At the r2SCAN level, AuSn [Pnma] shows an electrical resistivity at 300 K of 15.0 uOhm cm. Experiment gives AuSn (nickel arsenide structure, P63/mmc) a resistivity of 10 μΩ cm (298 K, approximate). At the r2SCAN level, YNiC2 [Amm2] shows an electrical resistivity at 300 K of 63.0 uOhm cm. At the PBEsol + spin-orbit coupling level, B2 IrAl [Pm-3m] shows an electrical resistivity at 300 K of 4.6 uOhm cm. At the r2SCAN level, SmNiGe3 [Cmmm] shows an electrical resistivity at 300 K of 30.0 uOhm cm. At the PBEsol + spin-orbit coupling level, Hf4BN3 [Pm-3m] shows an electrical resistivity at 300 K of 19.0 uOhm cm. According to r2SCAN, BaAuAl2 [Cmcm] has an electrical resistivity at 300 K of 26.0 uOhm cm. At the PBEsol level, Sc5Ge4 [Pnma] shows an electrical resistivity at 300 K of 160.0 uOhm cm. According to r2SCAN, ScZr3Sn2C2 [P3m1] has an electrical resistivity at 300 K of 23.0 uOhm cm.